* Co<sub>2</sub>FeGa<sub>4</sub> in I4/mmm, No. 139: LDA net magnetic moment μ 0.0 μB per atom
* WCu3 in Pm-3m, on the lattice of WRu3: N12 net magnetic moment μ 0.0 μB per atom